We ran PBEsol ΔSCF on r2SCAN geometries on an Al atom (bonded to 1 O at 1.86 Å and 6 Ti at 2.73 to 3.18 Å; 2.8 Å from the defect's centre; in the electrode's outer plane) at Si on Ti's site (in the electrode's outer plane) in a stack of monoclinic HfO2(001) between Ti3AlC(001) electrodes (remark: atoms' shifts narrowly missed their lab check; one small model of the interface; atoms move off their sites; the stack's own moments are left out) and found that its Al 2p CEBE (zero at EF, scale calibrated to one measured line) is 73.30 eV.